| Formula | Space group | Method | Average nearest-neighbor distance at the 4-coordinate Ca site [Å] |
|---|---|---|---|
| CaCdZn$_4$O$_6$ | Cm, #8 | GGA-PBE | 2.196 |